Calculated properties

HSE06 gives Ga on Al's site next to Zn on Al's site in wurtzite AlN (space group P63mc) (charge +1, spin 1, about Cs symmetry, nucleus: Al with 4 N at 1.87 to 1.90 Å, 3.75 Å from the atom with the most spin, mean of 2 alike) (remark: the isotropic part lacks core polarization) a ²⁷Al Fermi contact coupling A_iso of -12.5 MHz and a b(²⁷Al) = (A∥ − A_iso)/2 of 0.63 MHz.